Computed values

crystal; case; functional; remark; initial-state ΔBE(Ga 1s) vs. the Ga mean in the defect-free film [eV]; initial-state Ga 1s core-level binding energy shift relative to the same atom in the defect-free structure [eV]
low-density amorphous InGaZnO4 (4.75 g/cm³); "Ga atom (bonded to 4 O; 3.26 Å from the defect) at an O vacancy holding one H (charge +1; as H on metal; the missing O was bonded to 2 In and 1 Ga; nearest metals Ga at 1.9 Å, In at 2.4 Å, In at 2.9 Å, Zn at 3.3 Å and Zn at 4.0 Å)"; r2SCAN meta-GGA; "not checked against measurements; a learned potential made the glass; without the cell's charged background, about 0.2 eV higher per unit of positive charge; with the core hole its sign may differ"; 0.40; 0.03